Simulation summary

formula, space group, functional, calculated minimum direct band gap [eV]
CsGaSn2S6, No. 1, DFT-HSE06, 3.12
Ni2Co2O5, C2/m, r2SCAN+U, 0.76